VSiB (No. 47) was studied in r²SCAN, where its formation enthalpy equals -0.60 eV/atom. 3C-SiC (F-43m) was studied in r²SCAN, where its formation enthalpy equals -0.30 eV/atom. When it is measured, the formation enthalpy is -65.3 kJ/mol (β, cubic, 298 K). Within r²SCAN, MnReO4 (Cm) is found to have a formation enthalpy of -1.77 eV/atom. ordered CaBr0.5Cl1.5 (No. 31) was studied in r²SCAN+rVV10, where its formation enthalpy equals -2.65 eV/atom. Pd2InGa (P21/c) was studied in r²SCAN, where its formation enthalpy equals -0.55 eV/atom. Within r²SCAN, Al4Mn3Si2 (No. 139) is found to have a formation enthalpy of -0.27 eV/atom. PdLi2Te (No. 225) was studied in r²SCAN+rVV10, where its formation enthalpy equals -0.64 eV/atom. Os2Sb3AsTe2 (P-1) was studied in r²SCAN+rVV10, where its formation enthalpy equals -0.11 eV/atom.